DFT results

r2SCAN+rVV10 on rescaled rev-vdW-DF2 geometries predicts that Ni/Si-terminated NiSi(010) with one Ni atom 0.1 Å below the surface replaced by Ti (off-site relaxation of Ti, indices for a cell with b < a < c) (remark: the same calculation in rev-vdW-DF2 missed its lab check on pure metals) has a substitution energy of Ti for Ni relative to solid Ti and ferromagnetic bulk Ni of 0.02 eV and a segregation energy relative to the equivalent site 5.0 Å below the surface (negative if this site is favored) of -1.49 eV.
rev-vdW-DF2//r2SCAN+rVV10 gives the etch reaction HfF4(s) + HNMe2(g) → HfF3(NMe2)(g) + HF(g) of bulk HfF4 [C2/c] (remark: only r2SCAN+rVV10 has a lab check's verdict) a net reaction energy per atom removed of 3.03 eV.
RPBE predicts that substitutional Cl on Si sites at the MoSi$_2$(110)/TaN(0001) interface (tetragonal MoSi$_2$, Ta-terminated WC-type TaN) (solute coverage 1 atom per 0.71 nm², 4:9 coincidence cell, 0.1° rotation, TaN strained 2.8% and 2.5%) (remark: the same calculation in r2SCAN missed its lab check; an idealized interface, with no sites tried inside the TaN; the conductor would break within itself first) has a Rice-Wang change in cleavage work per impurity atom (negative when embrittling), impurity left on the MoSi$_2$ side of the cleaved interface of -3.58 eV.
harmonic transition-state theory on optB88-vdW//rev-vdW-DF2 predicts that surface decomposition of AlBrI$_3$* to AlBrI$_2$* + I* on the Al termination of Al$_3$Ta(110) (remark: the same calculation in rev-vdW-DF2 missed its lab check on barriers; a bond is so stretched that an adsorbate may be little more than its pieces; an earlier saddle may be higher) has a log10 of the forward rate coefficient in s⁻¹ at 200 °C of 11.6, a log10 of the forward rate coefficient in s⁻¹ at 300 °C of 11.7 and a log10 of the forward rate coefficient in s⁻¹ at 400 °C of 11.8.
ωB97X-D3(BJ) gives gaseous InF(NH2)⁺ (singlet, cation of: amidofluoroindium) a ZPVE of 0.738 eV, a lowest harmonic frequency of 147 cm-1 and a highest harmonic vibrational frequency of 3617 cm-1.
r2SCAN+rVV10 predicts that the reaction [C5HF6O2]* + HfCp(NMe2)3 → NMe2* + [C5HF6O2]Hf(C5H5)(NMe2)2* (HfCp(NMe2)3 = (cyclopentadienyl)tris(dimethylamido)hafnium) at a full inhibitor layer of hexafluoroacetylacetone (enol) (bound by Hhfac → C5HO2F6* + ½ H2; 2.7 per nm²), less one molecule per cell, on bare Cu(111) slab (A = 1.48 nm² per cell) has a transition-state Hf–O distance (reacting atoms) of 2.04 Å, a transition-state Hf–N distance (reacting atoms) of 3.89 Å and a transition-state N–Cu distance (reacting atoms) of 1.90 Å.
TASK gives an O vacancy near the interface of HfO$_2$/SiO$_2$ on the (110) surface of Si (in the a-HfO$_2$ film, 4.8 Å past its first interface with SiO$_2$ (interface 2 of the stack), site's bonded neighbours: 3 Hf) (remark: one site in one model; one charge is only metastable; the same calculation in HSE06 missed its lab check) a defect level (+1/0) above E$_V$ of silicon of 1.21 eV.
ωB97M(2) with measured sublimation enthalpies gives the reaction Rh(acac)3(g) + 18 HCOOH(g) → Rh(s) + 33 CO(g) + 39/2 H2(g) + 9 H2O(g) (acac: acetylacetonate) (remark: the same calculation in ωB97M-V missed its lab check) a change in enthalpy on reaction, ΔH, at 298 K of 22.26 eV.
r2SCAN-D4/SMD//B3LYP-D4 predicts that the aqueous cleavage of the Si-H bond of Si(SiH3)(CH3)(OH)-H (a cluster model of silicon with carbon) by water (associative pathway in pure water, 3 extra explicit H2O) (remark: this method missed its lab check) has a free energy of the pre-reaction complex with respect to the isolated reactants at 25 °C of 9.8 kJ/mol, a Gibbs free energy of the intermediate (adduct) relative to the separated reactants at 25 °C of 97.7 kJ/mol, a TS2 free energy referenced to the infinitely separated reactants (Si–H bond rupture and 2-fold H transfer, 25 °C) of 99.0 kJ/mol and a relative free energy of the product complex (PC) at 25 °C, with the sum of the isolated reactants set to zero of -75.4 kJ/mol.
harmonic transition-state theory on r2SCAN+rVV10//rev-vdW-DF2 predicts that the reaction CH2CHCH* → CHCHCH* + H* on Ni(111) (remark: the same calculation in rev-vdW-DF2 missed its lab check on barriers) has a log10 of the forward rate coefficient in s⁻¹ at 200 °C of 8.9, a log10 of the forward rate coefficient in s⁻¹ at 300 °C of 9.7, a log10 of the forward rate coefficient in s⁻¹ at 400 °C of 10.3 and a log10 of the reverse rate constant in s⁻¹ at 300 °C, per site at unit coverages of 8.4.
HSE06 on r2SCAN geometries predicts that a Zn atom (bonded to 4 O and 1 H; to 4 O without the defect; 1.81 Å from the defect) at interstitial H (charge -1; as H on metal; nearest metals Zn at 1.7 Å, Zn at 1.8 Å, In at 2.8 Å, Zn at 2.9 Å and Zn at 3.1 Å) in amorphous In-Zn mixed oxide with a molar In-to-Zn ratio of 1:1 (remark: such values missed their lab check; a learned potential made the glass; usually not the lowest form at this charge) has an electric quadrupole interaction constant C_Q(⁶⁷Zn) of 22.6 MHz.
B2GP-PLYP-D3(BJ)//ωB97X-D3(BJ) predicts that dissociative electron attachment to gas-phase Rh(CO)$_2$(NO) producing Rh(CO)$_2$⁻ and NO (remark: not checked against measurements) has a thermochemical onset at 0 K of -0.32 eV.